Computed values

PBEsol predicts that Cu₃Mg₂S₄Te (R3m, No. 160) (remark: without LO-TO splitting) has a highest optical phonon frequency at Γ of 402 cm^-1.
HISS predicts that Na2Ga2S3Se (P3m1) (at 3 GPa) has a computed band gap of 0.00 eV.
LDA gives HOF (P2₁2₁2₁, No. 19) (at a pressure of 2 GPa) a computed band gap of 3.32 eV.
r2SCAN gives NbFr₂SeCl₅ (I4mm, No. 107) (uniaxially strained by -1.5% along [001]) a strain energy per atom of 0.295 meV per atom and a uniaxial normal stress (compression negative) of -0.179 GPa.
PBEsol predicts that CrCoSe₂ (chromium cobalt selenide) (P3̄1m, No. 162) (remark: doubtful) has an average volume per atom of 15.8 A^3/atom.
HSE06 predicts that Y₂Co₂RhGe (yttrium cobalt rhodium germanide) (C2/m, No. 12) has an enthalpy of formation of -0.39 eV atom⁻¹.
BEEF-vdW gives MgSnO₃ (magnesium tin oxide) (P2₁/m, No. 11) (uniaxially strained by -0.8% along [010]) an average volume per atom of 13.6 A^3/atom.
PBEsol+D3(BJ) gives KMg₄SbBi₂ (P4/mmm, No. 123) (uniaxially strained by +2.4% along [001]) a strain energy per atom of 2.259 meV per atom and a uniaxial normal stress (compression negative) of 1.024 GPa.
MACE-MPA-0 (machine-learned potential) predicts that Ca2OTe (P4/nmm) has a lowest zone-center optical phonon frequency (negative if imaginary) of 55.34 cm^-1.
r2SCAN+SOC predicts that ZnTa₄C₂S (P6̄m2, No. 187) has an enthalpy of formation of -0.64 eV atom⁻¹.
r2SCAN gives Al7P2As2Sb3 (R3m) a CBM effective mass of 0.36 m₀.
HSE06 predicts that Ag2FeSnS4 (Fmm2) has an enthalpy of formation of -0.47 eV atom⁻¹. Experiment gives Ag2FeSnS4 (phase not stated) a formation enthalpy of -330.18 kJ/mol (298 K, EMF).